{"formula": "RbNbS3", "sg": "Amm2", "xc": "SevenNet-l3i5 (machine-learned potential)", "average volume per atom [Å³ per atom]": 25.3}